First-principles data

Task: estimate the GGA-PBEsol result for substitutional zirconium on the yttrium site (6-fold site) in RuY3O7 in C2221, orthorhombic (1 in 12) (remark: not the ground state).
Answer: cell spin magnetic moment 11 μ_B and largest single-site spin moment (m_max) 1.568 μ_B

Q: What does GGA-PBEsol give for InTl2Hg3Y3Mg3 in Imm2, orthorhombic?
A: The ΔH_f is -0.46 eV atom⁻¹.

Task: estimate the PBEsol+SOC result for a slab model of the (001) surface of AlCu3Ag2 (about 13 Å thick (on the ordered crystal's own axes), with Co for the outermost Ag).
Answer: density of states within about 0.2 eV of the Fermi energy 0.676 states/eV per atom, largest single-site spin moment (m_max) 1.458 μ_B and magnitude of the largest atomic orbital magnetic moment 0.127 μ_B

Task: estimate the PET-OMat-S (machine-learned potential) result for a neutral vacant cobalt site (site 1 of 3) in PdCo7 in P-6m2, hexagonal (24-atom cell, Co-rich).
Answer: energy of formation 1.86 eV

Q: What does r²SCAN give for substitutional yttrium on the calcium site in Ir3RuCa2Si4 in P-4m2, tetragonal (1 in 8)?
A: The substitutional energy is -0.89 eV.

Q: What does r²SCAN give for the (100) AlMg2NaS4 surface in I-42m, tetragonal (6.0 Å film)?
A: The electron affinity (EA) is 3.42 eV.

Q: What does GAM give for the (001) CuPd3Fe surface in Cmcm, orthorhombic (3.9 Å film)?
A: The electron work function is 4.65 eV.

Task: estimate the r²SCAN result for the (001) alpha-cristobalite BeF2 surface (5.0 Å film).
Answer: surface formation energy 0.85 J/m^2

Q: What does r²SCAN give for TiRhZn in P-3m1?
A: The calculated E_g is 0.00 eV.

Q: What does r²SCAN give for substitutional zinc on the copper site (4-fold site) in AuCu3La2As4 in C222, orthorhombic (1 in 9)?
A: The cell parameter a is 6.342 Å, the b is 6.326 Å, the cell length c is 9.691 Å, the average of the 4 shortest interatomic distances from the doping site is 2.674 Å and the change in average atomic volume is 0.851 %.

Q: What does r²SCAN give for the (110) surface of YSc2Ir3 in P4/mmm (9.1 Å film)?
A: The average nearest-neighbour interatomic distance is 2.748 Å, the distance between the top and bottom atomic planes of the slab is 7.494 Å and the minimum interatomic distance is 2.668 Å.

Q: What does r²SCAN give for the (10-10) Zn6AgZr2 surface in P6/mmm, hexagonal (13.1 Å film)?
A: The density of states within about 0.2 eV of the Fermi energy is 0.697 states/eV per atom.